First-principles data

compound  space group  case  observed  method  result
Ru3Ag  P4/mmm  -  -  PBEsol  direction-averaged resistivity scaling figure of merit (ρ_0λ) 5.084 10⁻¹⁶ Ω m²; ab-plane ρ × λ 4.095 10⁻¹⁶ Ω m²; ρλ along the c-axis 9.838 10⁻¹⁶ Ω m²; polycrystalline Poisson's ratio ν (Hill average) 0.298; aggregate compressional wave velocity V_P 5.788 km s⁻¹; polycrystalline transverse sound velocity 3.107 km s⁻¹
LiAuGe  P6_3/mmc  -  -  r2SCAN  direction-averaged resistivity scaling figure of merit (ρ_0λ) 11.77 10⁻¹⁶ Ω m²; ab-plane ρ × λ 13.32 10⁻¹⁶ Ω m²; ρλ along the c-axis 9.543 10⁻¹⁶ Ω m²; polycrystalline Poisson's ratio ν (Hill average) 0.372; aggregate compressional wave velocity V_P 3.320 km s⁻¹; polycrystalline transverse sound velocity 1.500 km s⁻¹
AlTi  P6_3/mmc  -  AlTi (γ, P4/mmm): Poisson's ratio = 0.238  PBEsol  direction-averaged resistivity scaling figure of merit (ρ_0λ) 8.007 10⁻¹⁶ Ω m²; ab-plane ρ × λ 6.968 10⁻¹⁶ Ω m²; ρλ along the c-axis 11.41 10⁻¹⁶ Ω m²; polycrystalline Poisson's ratio ν (Hill average) 0.323; aggregate compressional wave velocity V_P 6.685 km s⁻¹; polycrystalline transverse sound velocity 3.420 km s⁻¹
NiAl  P4/mmm  in the NiCu lattice  -  AM05  direction-averaged resistivity scaling figure of merit (ρ_0λ) 8.359 10⁻¹⁶ Ω m²; ab-plane ρ × λ 11.34 10⁻¹⁶ Ω m²; ρλ along the c-axis 5.478 10⁻¹⁶ Ω m²